{"formula": "YIn3S6", "sg": "P21/m", "case": "electrons", "xc": "r2SCAN + spin-orbit coupling", "maximum S²σ/τ at 300 K for abs(S) ≥ 100 μV/K [×10¹⁰ W/(m K² s)]": 4.0}